First-principles data

We ran optB88-vdW on ScYSe3 (#11) and found that its direction-averaged hole mass mh (harmonic mean) is 0.522 m_0.
We ran PBEsol on CaRuO4F (#12) and found that its DOS within ~0.4 eV of EF is 0.494 states/eV per atom, its spin polarization around the Fermi energy is 39.59 % and its maximum atom-resolved spin moment is 0.402 μ_B.
We ran r²SCAN on Pb2SiO4 (#139) and found that its CBM effective mass is 0.34 m_0.
We ran r2SCAN+D3(BJ) on MgCaO2 (#166) ((0001)-plane biaxial strain: -0.8%) and found that its volume per atom is 11.2 Å³ per atom.
We ran r²SCAN on VGa2F4 (#139) (remark: without LO-TO splitting) and found that its maximum zone-center phonon frequency (no LO-TO splitting) is 570 cm⁻¹.
When WCuAl2 (P4/mmm) is calculated with PBEsol, the elastic Debye temperature θD is 397.8 K.
When Y2In (#194) is calculated with PBEsol, the minimum optical phonon frequency ω_min at the Γ point (imaginary modes negative) is 63.71 cm⁻¹.
When AgYSn2 (#123) is calculated with r²SCAN (remark: doubtful), the mean carrier speed at the Fermi energy is 6.614 10⁵ m/s.
When Ta2W5 (#166) is calculated with PET-OMAD-S (machine-learned potential), the G_VRH is 98.49 GPa, the Hill-averaged Young's modulus is 262.3 GPa, the elastic stiffness coefficient c11 is 392.4 GPa, the elastic stiffness coefficient c12 is 196.0 GPa, the elastic stiffness coefficient c13 is 194.0 GPa and the elastic stiffness coefficient c33 is 387.0 GPa.
When Zr3Sn (P63/mmc) is calculated with HSE06, the minimum optical phonon frequency ω_min at the Γ point (imaginary modes negative) is 58.21 cm⁻¹.
When Sr2Rh3Mg (R-3m) is calculated with PET-OMat-S (machine-learned potential), the volume per atom is 20.6 Å³ per atom.
We ran r²SCAN on ZrAl (#62) and found that its DOS within ~0.2 eV of EF is 0.429 states/eV per atom.
When GeS2 (#122) is calculated with PBEsol, the minimum optical phonon frequency ω_min at the Γ point (imaginary modes negative) is 88.40 cm⁻¹.
When Ag3AsSe4 (#215) is calculated with HISS, the G_VRH is 12.20 GPa, the Hill-averaged Young's modulus is 33.62 GPa, the elastic stiffness coefficient c11 is 56.79 GPa, the elastic stiffness coefficient c12 is 40.34 GPa, the elastic stiffness coefficient c44 is 15.90 GPa and the νH is 0.378.
When SnGeSi (#156) is calculated with PBEsol, the minimum optical phonon frequency ω_min at the Γ point (imaginary modes negative) is 43.22 cm⁻¹.
We ran r2SCAN+rVV10 on Mn2FeCoHfZrSi4 (#3) and found that its DOS within ~0.4 eV of EF is 0.512 states/eV per atom, its spin polarization around the Fermi energy is 3.08 %, its maximum atom-resolved spin moment is 2.911 μ_B and its mixing energy relative to Mn2Fe2HfZrSi4 and Mn2Co2HfZrSi4 in the C222 structure is -33.12 meV/atom.
We ran PBEsol on LuFCl2 (#15) (P = 8 GPa) and found that its static dielectric constant is 9.4.
We ran r2SCAN+SOC on Sr2PtAl (#160) (+2% [11-20] uniaxial strain) and found that its calculated E_gap is 0.00 eV.
When Ta2NbSi (#40) ((010)-plane biaxial strain: -1%) is calculated with r²SCAN, the DOS within ~0.2 eV of EF is 1.043 states/eV per atom, the ΔE vs. the undeformed cell is 3.361 meV/atom and the half-trace of the in-plane stress tensor (compression negative) is -3.173 GPa.
We ran HSEsol+SOC on Nb2PtPd (#123) (remark: doubtful) and found that its mean carrier speed at the Fermi energy is 6.216 10⁵ m/s.
When ScGe (Cmcm) is calculated with HSEsol (remark: without LO-TO splitting), the maximum zone-center phonon frequency (no LO-TO splitting) is 278 cm⁻¹.
When Y2Sc2AlN5 (R3m) (+2% uniaxial strain along [1-100]) is calculated with r²SCAN, the ΔE vs. the undeformed cell is 3.950 meV/atom and the uniaxial tensile stress (negative in compression) is 5.125 GPa.
When CaRh2GaSi (#107) (P = 5 GPa) is calculated with PBEsol, the DOS within ~0.2 eV of EF is 0.406 states/eV per atom.
When Cu3Pt (#166) is calculated with HSE06, the calculated E_gap is 0.00 eV. As measured, Cu3Pt (disordered fcc (A1), Fm-3m) has a band gap of 0 eV (metallic, no gap).
We ran r2SCAN+D3(BJ)-ATM on CdHfZn4 (#191) and found that its volume per atom is 16.4 Å³ per atom.
When Ti6MoW3Al2 (#107) is calculated with PET-OMat-S (machine-learned potential), the bulk modulus B0 is 145 GPa.
When ScGaN2 (Cm) (+2% uniaxial strain along [010]) is calculated with rVV10, the calculated E_gap is 1.69 eV.
When ZnInF6 (#148) is calculated with HSE06, the minimum optical phonon frequency ω_min at the Γ point (imaginary modes negative) is 47.79 cm⁻¹.
We ran LDA on CaRhN (#131) and found that its calculated E_gap is 0.00 eV.
We ran SevenNet-0 (machine-learned potential) on MoPt3 (#139) (remark: without LO-TO splitting) and found that its maximum zone-center phonon frequency (no LO-TO splitting) is 111 cm⁻¹.
We ran r²SCAN on HfTi3Ga2N2 (#156) (cell parameters taken from HfV3Ga2N2) and found that its mean distance to the closest neighbouring atom is 2.221 Å and its average of the 3 shortest interatomic distances from the Ti site is 2.051 Å.
When Y4Se3SCl4 (#42) (+1.5% shear deformation between [100] and [001]) is calculated with PET-MAD-S 1.6+D3(BJ) (machine-learned potential), the ΔE vs. the undeformed cell is 0.127 meV/atom and the shear stress τ is 0.101 GPa.